DFT results

Crystal & Space group & System & Method & Remark & Result \\
\hline
avogadrite (KBF4) & Pnma, No. 62 & (100) slab, film 4.3 angstroms in thickness & DFT-HSE06 & - & computed E_g^dir 9.526 eV \\
PtAu & P4/nmm, No. 129 & neutral gold antisite on the platinum site, 36-atom supercell, Au-rich conditions & DFT-HSE06 & doubtful: it includes the strain energy of another functional's geometry & formation energy E_f 0.06 eV \\
Zr2Ti2CN3(11-20) slab & R3m, No. 160 & film 6.3 angstroms in thickness & WC & - & vacuum work function 2.87 eV \\
Ti2As & Pnma & (001) surface, 12.2 Å film & DFT-r2SCAN & - & surface energy per unit area 1.85 J m-2 \\
CdClI & P21/m, No. 11 & sheet, 3 ML & DFT (LDA) & - & electron affinity 4.26 eV \\
Mg3Si2 & P4/mbm & - & WC & - & DOS within ~0.4 eV of E_F 0.286 states/eV per atom \\
Fe2CoNi & R3m, No. 160 & - & DFT-r2SCAN & - & volume per atom 11.3 Å³/atom \\
Ti2Mo3(11-20) slab & R-3m, No. 166 & film 6.6 angstroms in thickness & r2SCAN+SOC & - & DOS within ~0.2 eV of E_F 1.079 states/eV per atom \\
InSb-IV & Cmcm & Ti substituting for In (site 1 of 2), 1 in 12 & DFT-HSE06 & - & energy of substitution 0.41 eV \\
MgSc6HfN8 & C2/m, No. 12 & neutral nitrogen vacancy defect (next to 1 Mg and 5 Sc), 48-atom supercell, elemental reference states & DFT-HSE06 & doubtful: it includes the strain energy of another functional's geometry & formation energy E_f 3.54 eV \\
HfZrAsP(11-20) slab & P-3m1, No. 164 & film 7.4 angstroms in thickness & rev-vdW-DF2 & - & computed band-gap energy 0.00 eV \\
Cu2SnCl6 & R3, No. 146 & - & r2SCAN+rVV10 & doubtful & hole effective mass m_h* harmonically averaged over directions 3.632 mₑ \\
PtPdTe2Se2(010) slab & P21/c, No. 14 & film 9.8 angstroms in thickness & DFT-r2SCAN & - & vacuum work function 4.97 eV \\
FeSeO4 & Pmn21, No. 31 & - & DFT-HSE06 & not the ground state & unit-cell parameter a 6.113 Å; unit cell dimension b 4.988 Å; c 4.853 Å; ρ 4.461 g/cm3; mean nearest-neighbor separation 1.708 Å; minimum distance between any two atoms 1.613 Å \\
Mg6La2Ge3 & P-62m & - & PET-OMAD-S (machine-learned potential) & - & compression modulus 51 GPa \\
Co8NiB2Si4 & I-42m, No. 121 & neutral nickel antisite on the cobalt site, cell size N_atoms = 30 & DFT-PBEsol & - & DOS within ~0.4 eV of E_F 0.804 states/eV per atom \\
LiScIrSb & F-43m & (110) surface, 11.3 Å film & vdW-DF-C09 & - & vacuum work function 2.24 eV \\
Li3TbBi2(11-20) slab & P-3m1, No. 164 & film 9.2 angstroms in thickness & DFT-PBEsol & - & vacuum work function 3.84 eV \\
In5GaAs4Sb2 & P3m1, No. 156 & germanium-on-arsenic substitution (site 1 of 4), substituted fraction x = 1/12 & PET-OMat-S (machine-learned potential) & - & energy of substitution 0.90 eV \\
Y2TaNbSi2 & P-4m2, No. 115 & neutral interstitial tantalum, cell size N_atoms = 24 & r2SCAN-L & - & DOS within ~0.4 eV of E_F 0.635 states/eV per atom \\
BeZn3Te3S & R3m, No. 160 & - & PET-MAD-S 1.6 (machine-learned potential) & - & VRH shear modulus G 30.50 GPa; modulus of elasticity (Hill average) 77.30 GPa; largest normal-mode wavenumber at the simulation cell's Brillouin-zone center 432.0 1/cm; excess enthalpy over a mechanical mixture of P-43m BeZn3Te4 and P-43m BeZn3S4 49.28 meV atom⁻¹; isotropic Poisson ratio (VRH) 0.267; longitudinal acoustic velocity (polycrystalline average) 4.285 km/s \\
Hf2Ta3 & C2/m & - & OFR2 & doubtful: it includes the strain energy of another functional's geometry & ΔH_f 0.11 eV atom⁻¹ \\
InSbTe2 & - & arsenic-on-tellurium substitution (5-fold site) in a sheet, substituted fraction x = 1/16 & DFT-PBEsol & - & vacuum work function 4.03 eV \\
RbTiSe2 & - & (001) film, ~8 Å thick, indexed on the ordered crystal's axes & HISS & - & net magnetization 0.25 μB per atom \\